{"compound": "wurtzite AlN with Be on 6.25% of the cation sites and compensating vacancies on 2.08% of the N sites", "system": "stress-free, one quasi-random Al45Be3N47 cell, lowest unconstrained path found for polarization reversal in 48 formula units", "method": "r2SCAN meta-GGA", "remark": "not checked against measurements", "energy barrier for polarization reversal [meV per formula unit]": 77.0}
{"compound": "gas-phase EI fragmentation pathway Al(O2CH)2 + e⁻ → [Al(O2CH)]⁺ + O2CH + 2e⁻", "method": "r2SCAN-D4//ωB97X-D3(BJ)", "remark": "not checked against measurements", "thermochemical reaction threshold ΔE(0 K) [eV]": 11.96}